Computed values

r²SCAN+rVV10 gives a free-standing (101) slab of polar orthorhombic (Pca21) Hf0.5Zr0.5O2 with 8 cation layers (polar axis c, Hf and Zr in alternate planes, at -1.5% biaxial strain, with 1 × (OH⁻ added on the positive face and H⁺ added on the negative face) per 36 Å² cell) (remark: not checked against measurements) a mean nearest-neighbor cation–anion distance in cation layer 1 from the polarization's positive face of 2.068 Å, a mean nearest-neighbor cation–anion distance in cation layer 2 from the polarization's positive face of 2.162 Å, a mean nearest-neighbor cation–anion distance in cation layer 3 from the polarization's positive face of 2.142 Å, a mean nearest-neighbor cation–anion distance in cation layer 4 from the polarization's positive face of 2.131 Å, a mean nearest-neighbor cation–anion distance in cation layer 5 from the polarization's positive face of 2.130 Å and a mean nearest-neighbor cation–anion distance in cation layer 6 from the polarization's positive face of 2.129 Å.
r²SCAN+rVV10 gives a free-standing (110) film of 3 cation layers cut from monoclinic (P21/c) HfO2 (bare) (remark: not checked against measurements; it may have no barrier to the lower form; only metastable) an average bond distance in metal layer 1 counting from the face with the higher vacuum energy of 2.063 Å, an average bond distance in metal layer 2 counting from the face with the higher vacuum energy of 2.130 Å and an average bond distance in metal layer 3 counting from the face with the higher vacuum energy of 2.034 Å.
r²SCAN+rVV10 predicts that a free-standing (111) film of 8 cation layers cut from non-polar orthorhombic (Pbcn) ZrO2 (indexed on a 5.0 × 5.6 × 5.2 Å cell, bare) (remark: not checked against measurements; the Pbcn crystal isn't quite a minimum; it may have no barrier to the lower form; only metastable) has an average bond distance in metal layer 1 counting inward from the surface (mean of top and bottom) of 2.067 Å, an average bond distance in metal layer 2 counting inward from the surface (mean of top and bottom) of 2.096 Å, an average bond distance in metal layer 3 counting inward from the surface (mean of top and bottom) of 2.095 Å and an average bond distance in metal layer 4 counting inward from the surface (mean of top and bottom) of 2.096 Å.